one adsorbed Bi atom on the bare (10-10) surface of GaN | transition-state theory on PBEsol with r2SCAN+rVV10's prefactor (remark: the same calculation in r2SCAN+rVV10 missed its lab check on barriers) | single-path hopping rate in the most favorable direction at 25 °C: 23 s⁻¹ | single-path hopping rate in the most favorable direction at 100 °C: 3600 s⁻¹ | single-path hopping rate in the most favorable direction at 250 °C: 1.1e+06 s⁻¹ | single-path hopping rate in the most favorable direction at 400 °C: 2.7e+07 s⁻¹
freestanding Hf0.5Zr0.5O2 membrane with (-111) faces and 6 cation layers, derived from the monoclinic P21/c polymorph, Hf and Zr in alternate planes, with 2 H2O taken up on each face, doped with 1 La for Hf and 1 interstitial H per 44 Å² cell, dopants in the middle layers | LDA on r2SCAN+rVV10 geometries (remark: not checked against measurements) | solution energy E_sol referenced to h-La2O3, H2O and m-HfO2: 0.482 eV per La
α-quartz SiO2, nearest-neighbor Al_Si–F_i pair, lowest formation energy configuration for each q | HSEsol (remark: the supercell may bias an open shell's anisotropy; not checked against measurements) | formation energy shift per percent of tensile biaxial (001) strain, q = -1, at EF = EV: -152 meV/% | rate of change of the formation energy with uniaxial-stress tensile strain along [100], q = -1, Fermi energy at the valence band edge, lowest value over orientations: -75 meV/% | maximum strain derivative of the defect formation energy over orientations, uniaxial tension along [100], charge state -1, Fermi level at the VBM: -57 meV/%
initially clean Ta(110) after adsorption of 1.1 O atoms per nm², reaction O(g) → O(surface), surface area of 0.92 nm² per cell | rev-vdW-DF2//r2SCAN+rVV10 (remark: r2SCAN+rVV10 missed its lab check) | mean energy of reaction for building up this coverage from zero: -8.11 eV
H/Si(001)-(2×1) (fully covered apart from the reacting sites), band of the symmetric Ge-H stretch of GeH3 bonded to Ge (one mode per cell) at the reacting site after the step Ge2H6(g) → Ge2H5* + H* (at the two atoms of one dimer (bare Si and bare Ge)), in-plane cell area of 2.4 nm² | GGA-PBEsol (remark: not checked against measurements; the product may have lower forms) | infrared intensity I⊥ (per cell, field perpendicular to the surface plane): 3.7 km/mol
hydroxyl-covered m-HfO2(001) bearing 7.6 bridging OH/nm², ordered monolayer of the aminosilane C14H16F17NSi (O-H* + R-SiMe2(NMe2) → O-SiMe2R* + HNMe2, R = 1H,1H,2H,2H-perfluorodecyl), 2.53 molecules per square nanometre, with 2 in the computational cell | r2SCAN+rVV10 on rev-vdW-DF2 geometries (remark: this kind of calculation missed its lab check; such changes were mostly too negative) | coating-induced vacuum level shift without band bending: 0.51 eV
reaction Si3H8* → SiH3SiH2* + SiH3* on Si-terminated TaSi2(10-12) precovered with 7.9 CH3 per nm², in-plane cell area 1.53 nm² | RPBE//rev-vdW-DF2 (remark: the layer has a lower arrangement that the search missed; the surface itself rearranges; counts from the reactant's rearranged layer; the top may be too high, as its layer is in a higher form than the reactant's; it binds differently on the clean surface; the clean surface's value is doubtful; further bonds break past the saddle) | difference in gas-referenced transition-state energy between the covered and clean surfaces (covered − clean): 2.40 eV
amorphous indium zinc oxide with an atomic In:Zn ratio of 5:1, In atom (with a share of the trapped electrons; neighbours O at 2.11, 2.17, 2.17 and 2.62 Å; nearest metal In at 2.78 Å; 3.29 Å from the defect) at interstitial H (charge -1; as a hydroxyl; nearest metals In at 2.7 Å, In at 2.7 Å, In at 2.9 Å, In at 3.3 Å and In at 3.3 Å) | r²SCAN (remark: such values missed their lab check, which had only other elements; a learned potential made the glass; metals trap two of the electrons, and in HSE06 such forms are almost never as stable as charge +1; includes a lasting rearrangement of the glass) | ¹¹⁵In quadrupolar coupling constant C_Q: -364 MHz | EFG asymmetry parameter η: 0.10
*PF3 → *PF2 + *F on Mo5Si3(110) (Si-terminated) | optB88-vdW//rev-vdW-DF2 (remark: the same calculation in rev-vdW-DF2 missed its lab check) | reaction barrier measured from the adsorbed reactant: 0.88 eV | energy of the activated complex relative to the reactant in the gas phase: -0.36 eV
reaction Rh(hfac)(CO)2* → Rh(CO)2* + hfac* on Rh(111) precovered with 10.2 Si per nm², 1.57 nm² cell, hfac: hexafluoroacetylacetonate | optB88-vdW//rev-vdW-DF2 (remark: the same calculation in rev-vdW-DF2 missed its lab check on clean surfaces' barriers; it binds differently on the clean surface) | difference in gas-referenced transition-state energy between the covered and clean surfaces (covered − clean): -0.35 eV
extra nickel atom in amorphous SiOₓ where x = 1.5, charge state 0, averaged over cells | PBEsol on r2SCAN geometries (remark: not checked against measurements; the glass is a bond-switching model) | overall barrier to travel 10 Å from the most stable position: 1.80 eV
sapphire (Al2O3), nearest-neighbor C_O–Mg_Al pair, charge -1, spin 1, about C1 symmetry, nucleus: Al with 5 O at 1.85 to 2.00 Å and 1 C at 1.93 Å, 1.93 Å from the atom with the most spin | r2SCAN on HSE06 geometries (remark: the isotropic part lacks core polarization) | ²⁷Al isotropic hyperfine coupling constant: 20.1 MHz | ²⁷Al anisotropic hyperfine constant b (A∥ = a + 2b): 4.82 MHz
Ga2O3 in the amorphous phase, O atom (neighbours Ga at 1.78 Å (which has 4 O), Ga at 1.82 Å (4 O); 2.41 Å from the defect) at interstitial H (charge -1; as H on metal; nearest metals Ga at 1.6 Å, Ga at 1.8 Å, Ga at 2.8 Å, Ga at 2.9 Å and Ga at 3.0 Å) | r²SCAN (remark: such values missed their lab check; a learned potential made the glass; usually not the lowest form at this charge) | ¹⁷O quadrupolar coupling constant C_Q: -5.93 MHz | EFG asymmetry parameter η: 0.61
C1 W1 (P-6m2), bound Ar–vacancy pair, with the vacancy on the W site,, Ar surrounded by 6 C and 7 W, including the cost of creating the vacancy, relative to gas-phase Ar and pure elemental W | RPBE on rescaled r2SCAN geometries (remark: not checked against measurements) | dissolution energy neglecting zero-point vibrations: 13.84 eV | E_sol incl. r2SCAN ZPE: 13.88 eV
hydroxylated (110) face of rutile SnO2 with 4.7 terminal OH and 4.7 bridging OH per nm², reaction O-GaEt2* + H2O → O-GaEt(OH)* + C2H6 (co-reactant's ligand exchange; following O-H* + GaEt3 → O-GaEt2* + C2H6; the grafted Ga is bonded to one O and one OH of the surface), A = 1.29 nm² per surface cell | rev-vdW-DF2//r2SCAN+rVV10 (remark: r2SCAN+rVV10 missed its lab check on barriers; sensitive to the slab's thickness) | Ea (relative to the adsorbed state): 1.28 eV | ETS relative to separated reactants: 0.57 eV | reverse barrier relative to an intermediate state: 2.00 eV
platinum interstitial in amorphous Ru72B28, largest-void insertion with ionic relaxation, mean of the per-site values | PBEsol on r2SCAN geometries (remark: not checked against measurements; a learned potential made the glass) | E_sol (ref. bulk Pt): 0.81 eV
Ni(Me-amd) adsorbed on Si-terminated NiSi2(111) precovered with 5.2 Cl per nm², 1.15 nm² cell, Me-amd: N,N'-dimethylacetamidinate | rev-vdW-DF2 | Bader charge on the adsorbate (net): -0.69 e | adsorption-induced work function change: -1.00 eV | highest unscaled harmonic adsorbate frequency ω_max: 3093 1/cm
alpha-SnO, Sn-site vanadium | HSE (remark: an unsure finite-size correction; less sure for a partly filled d or f shell; a charge may not be stable; this method missed its lab check) | ε(0/+) − Ev: 0.01 eV | Ec − ε(0/+): 0.32 eV
bare anatase TiO2(001) surface, etch step *TiF3 + HF(g) → *TiF3-F + H (on 1 OH) (HF splitting its H-F bond; once the site has reacted with 3 HF), surface area of 1.28 nm² per cell | r2SCAN+rVV10 (remark: the surface is metastable, as it has a lower form) | TS Bader partial charge on the reacting O atom: -1.18 e | TS Bader partial charge on the reacting Ti atom: 2.46 e | TS Bader partial charge on the reacting F atom: -0.78 e | TS Bader partial charge on the reacting H atom: 0.73 e
MFM capacitor at V = 0 (film: Pca21 Hf0.5Zr0.5O2 (001), both electrodes: TiN (111) with Ti termination), 10 cation layers, ordered alloy, rock-salt TiN strained to match the film, abrupt interfaces, single domain, polarization referenced to cubic fluorite | r2SCAN+rVV10 (remark: the same calculation in HSE06 missed its lab check; the film became distorted at an interface) | n-type SBH (polarization into the interface): 0.41 eV
amorphous indium gallium oxide with an atomic In:Ga ratio of 1:2, O atom (bonded to 1 In and 3 Ga; to 1 In and 2 Ga without the defect; 2.80 Å from the defect) at an O vacancy holding one H (charge -1; as H on metal; the missing O was bonded to 1 In and 2 Ga; nearest metals Ga at 1.6 Å, In at 1.7 Å, Ga at 2.1 Å, Ga at 3.2 Å and Ga at 3.8 Å) | r²SCAN (remark: not checked against measurements; a learned potential made the glass; metals trap two of the electrons, and in HSE06 such forms are almost never as stable as charge +1; without the cell's charged background, about 0.2 eV higher per unit of positive charge; with the core hole its sign may differ) | initial-state O 1s core-level binding energy shift relative to the O average in the defect-free film: 0.17 eV | initial-state chemical shift of the O 1s XPS binding energy from the same atom's defect-free value: 0.10 eV
O-adsorbed InP(110) (θ = 8.2 O/nm², initially adsorbate-free surface), surface area of 1.47 nm² per cell | rev-vdW-DF2//r2SCAN+rVV10 (remark: a rebuilt layer, which a real surface needn't reach; r2SCAN+rVV10 missed its lab check on level shifts) | shift of the vacuum level from the unmodified surface, relative to the potential deep in the slab: 0.10 eV
C1 Si1 (P63mc), B4 structure, fully relaxed (pure) shear in the (0001)[1-100] system | GGA-PBEsol (remark: the same calculation in r2SCAN missed its lab check) | ideal shear strength (ISS) taken as the first peak in true stress: 31.8 GPa
a single Ir adatom on Zr(0001) | transition-state theory on PBEsol (remark: the same calculation in r2SCAN+rVV10 missed its lab check on barriers; the adatom is metastable, as it's lower once it enters or rearranges the surface) | single-path hopping rate in the most favorable direction at 25 °C: 49000 s⁻¹ | single-path hopping rate in the most favorable direction at 100 °C: 1.7e+06 s⁻¹ | single-path hopping rate in the most favorable direction at 250 °C: 1e+08 s⁻¹ | single-path hopping rate in the most favorable direction at 400 °C: 9.7e+08 s⁻¹
gaseous TePhCl, name: chloro(phenyl)tellurium | ωB97M-V without VV10//ωB97X-D3(BJ) (remark: not checked against measurements) | electronic contribution to the mean static polarizability: 18.7 Å³
otherwise H-covered AlN(0001), reaction SiH2Cl2(g) + NH2* → NH(SiH2Cl)* + HCl(g) (exchange with a surface group; the molecule's Si atom gives one of its own H atoms to the leaving group, and takes the surface's) at a surface Al atom, H on three top atoms in four, a neighbouring Al bears H, 1.00 nm² cell | HSE06-D3(BJ)//r2SCAN+rVV10 (remark: not checked against measurements; the surface rearranged as it relaxed) | net energy change from isolated reactants to isolated products: -0.25 eV
a free-standing (011) film of 4 cation layers cut from polar orthorhombic (Pca21) Hf0.5Zr0.5O2, polar axis c, Hf and Zr in alternate planes, with 3 H2O taken up on each face and 1 × (H⁺ taken off on the positive face and H⁺ added on the negative face) per 37 Å² cell | PBEsol on r2SCAN+rVV10 geometries (remark: not checked against measurements; some molecules are loosely bound and turn easily; sensitive to the arrangement of H) | vacuum level offset ΔE_vac (positive polar face minus negative polar face): 0.19 eV
lateral Re diffusion within the coincidence-lattice interface of Ir(111) on Ti-terminated TiN(111), lattices matched 16:13 by surface cells, in-plane rotation 13.9°, TiN lattice strained to fit by 0.8% and 0.8% | RPBE (remark: the same calculation in r2SCAN missed its lab check; an idealized interface; metastable, as the host can rebuild around the defect; not relaxed in its magnetic state) | diffusion activation energy along [-101], including any defect formation: 4.38 eV | diffusion activation energy along [1-21], including any defect formation: 4.38 eV | minimum activation energy over directions, referenced to bulk diffusion: -0.40 eV | effective boundary activation energy with segregation, Qgb + E_seg, minus the bulk activation energy (lowest-Q direction): -0.24 eV
uncovered (0001) face of ruthenium, band of the symmetric Ru-F stretch of F bonded to three Ru (2 modes per cell) at the reacting site before the step WF4* → WF3* + F* (earlier: WF6 dissociates at its bond to F, then the fragment gives F to the face), in-plane cell area of 1.0 nm² | rev-vdW-DF2 (remark: such values missed their lab check in r2SCAN+rVV10) | ω_harm (intensity-weighted mean): 374 1/cm
Pt at the coincidence interface of Ru(0001) with β-Si3N4(0001), one solute per 1.58 nm² of interface, lattice-matched at 25:3 surface cells with a 30° twist, mismatch strain of 2.6% and 2.6% taken up by Si3N4 | r²SCAN (remark: not checked against measurements; an idealized interface, with no sites tried inside the Si3N4; the fracture surfaces are metastable; includes a transfer of charge that parted faces wouldn't have) | fracture-surface segregation energy of a solute from a substitutional site in bulk Ru to the Si3N4 fracture surface, negative if bound: 0.75 eV
CH2CHCCH* → CHCHCCH* + H* on Ir(100) | rev-vdW-DF2 (remark: this method missed its lab check) | reaction barrier measured from the adsorbed reactant: 0.30 eV | energy of the activated complex relative to the reactant in the gas phase: -4.23 eV
N dangling bond (backed by two Si) with added H near the interface of SiO2 on Si3N4 (model 2), 5.1 Å from interface 1 on the amorphous Si3N4 side | HSE (remark: one site in one model; a lower structure may be missing; not checked against measurements) | energy required to remove the H atom to a free neutral atom at fixed defect charge 0: 4.90 eV | H binding energy with EF at the valence band edge of a-Si3N4 (free-atom reference, positive = bound): 4.62 eV | energy gain on capture of a free H atom (positive if bound), Fermi level at the centre of the a-Si3N4 gap: 3.77 eV | binding energy of H relative to a free H atom (positive if bound), Fermi level at the CBM of amorphous Si3N4: 1.55 eV